Simulation summary

Calculations on the (010) surface of Lu2 Pt1 (Pnma) (9.2 Å film) with N12 yield a calculated VBM–CBM gap of 0.00 eV.
Calculations on a neutral platinum vacancy in Pt1 Rh2 (Pnma) (24-atom cell) with r2SCAN meta-GGA yield a mean outward relaxation of the nearest neighbours around the defect of -0.049 Å and a largest atomic shift in the host crystal of 0.071 Å.
With r2SCAN meta-GGA, we obtain for the (11-20) surface of Ag1 Au2 Zn1 (R-3m) (8.6 Å film) (remark: doubtful) a DOS within ~0.2 eV of E$_{F}$ of 0.260 states/eV per atom.
Calculations on Al2 As5 Ga3 In1 P1 (R3) with r2SCAN meta-GGA yield an electron band mass of 0.09 m_0.
With AM05, we obtain for a neutral Ru vacancy in Li4RuH6 (R-3c) (44-atom cell) a calculated largest energy gap near the Fermi level of 2.396 eV and a calculated occupied-unoccupied gap of 0.000 eV.
Calculations on the (110) surface of Hf1 Zn1 Zr4 (P4/mmm) (6.6 Å film) with BEEF-vdW yield a calculated VBM–CBM gap of 0.00 eV.
With HSE06 hybrid DFT, we obtain for a neutral gold vacancy (next to 5 In and 3 Sb) in Au4 In3 Sb2 Sn3 (Cm) (36-atom cell) a DOS within ~0.4 eV of E$_{F}$ of 0.350 states/eV per atom.
With r²SCAN+SOC, we obtain for indium-site gallium (next to 2 Ir) in Ba1 In4 Ir1 (Pmma) (1 in 16) (remark: doubtful: it includes the strain energy of another functional's geometry) a substitution energy E$_{sub}$ of -0.33 eV.
With v2-sregTM, we obtain for the (100) surface of CuZn2Al (I4/mmm) (7.5 Å film) a workfunction of 4.49 eV.
With HISS, we obtain for Ag1 S1 Se1 Y1 (R-3m) an electron band mass of 0.33 m_0.
With optB86b-vdW, we obtain for a neutral Zn vacancy in CaAuZn2Ge (I4mm) (25-atom cell) a DOS within ~0.4 eV of E$_{F}$ of 0.391 states/eV per atom.
With DFT (PBEsol), we obtain for a neutral lanthanum vacancy (next to 3 Au, 1 La and 12 Ni) in Au1 La3 Ni8 (Cm) (36-atom cell) (remark: doubtful: a label or description may not fit the structure that was computed) a DOS within ~0.4 eV of E$_{F}$ of 0.866 states/eV per atom.
With SOGGA, we obtain for the (010) surface of C1 Hf4 N5 Zr2 (C2/m) (9.6 Å film) a DOS within ~0.2 eV of E$_{F}$ of 0.383 states/eV per atom.
Calculations on oxygen-site nitrogen (next to 3 Ga) in Ga2 Ge1 O6 Zn1 (P-3m1) (1 in 24) with PBE0 yield a calculated occupied-unoccupied gap of 1.730 eV, a total spin moment per cell of 1 μ_B and a maximum local spin moment of 0.655 μ_B.
With HSE06+D3, we obtain for a sheet of InSbS (Cm) (1 layer) a cleaving energy of 0.51 J m-2.
With PET-MAD-S 1.6 (machine-learned potential), we obtain for the (001) surface of BaTeS3 (Pnma) (22.0 Å film) a surface energy of 0.31 J m-2.
Calculations on tin-site platinum in Ca1 O3 Sn1 (R-3) (1 in 8) with r²SCAN+rVV10 yield a substitution energy E$_{sub}$ of 3.91 eV.
With PET-OMat-S (machine-learned potential), we obtain for N1 Ni6 Zn2 (Fm-3m) (remark: without LO-TO splitting) a top zone-centre optical mode of 601 cm-1.
Calculations on barium-site rubidium in Ba1 K1 Sb1 (P6$_{3}$/mmc) (1 in 12) with DFT (PBEsol) (remark: doubtful) yield a substitution energy E$_{sub}$ of 1.52 eV.
Calculations on Li substituting for Ni in Fe2Co3Pt2Ni (C2) (1 in 4) with DFT (PBEsol) yield a lattice parameter a of 5.163 Å, a b-axis length of 5.166 Å, a cell parameter along the c axis of 7.620 Å, a mean dopant-site bond length (CN = 12) of 2.587 Å and a ΔV$_{atom}$/V$_{atom}$ of 0.159 %.
Calculations on the (11-20) surface of Pb1 S1 (P6$_{3}$/mmc) (12.2 Å film) with DFT-LDA yield a surface energy of 0.48 J m-2.
With rVV10, we obtain for oxygen-site nitrogen (next to 1 Mg and 3 Sn) in Mg3 O6 Sn2 Zn1 (Pm) (1 in 24) a calculated largest energy gap near the Fermi level of 1.419 eV and a calculated occupied-unoccupied gap of 0.000 eV.
With DFT (PBEsol), we obtain for Nb substituting for Ta in TaMoAs4 (Cm) (1 in 6) a DOS within ~0.4 eV of E$_{F}$ of 0.423 states/eV per atom.
Calculations on a neutral palladium vacancy (site 1 of 4) in Ca2 Mn1 Pd9 (P4/mmm) (24-atom cell, from the pure elements) with SOGGA11 (remark: doubtful: it includes the strain energy of another functional's geometry) yield a defect formation energy of 1.06 eV.